DFT results

compound	symmetry	theory	AMSET-calculated hole mobility μh at 600 K [cm²/Vs]	peak thermoelectric power factor (PF) for holes calculated with AMSET at 600 K [μW/(cm K²)]	thermoelectric power from AMSET for 10¹⁹ holes/cm³ at 600 K [μV K⁻¹]	ZT_max (p-type, T = 600 K, κph assumed)	AMSET-calculated p-type mobility at 600 K along the axis with the second-highest mobility [cm²/Vs]	hole POP scattering rate at 600 K (undoped crystal) [per ps]
AgInTeSe	I212121	AMSET without the carriers' screening of phonons (r²SCAN's bands fitted to HSE06's, with spin-orbit coupling)	26	13.6	387	0.57	26	88.4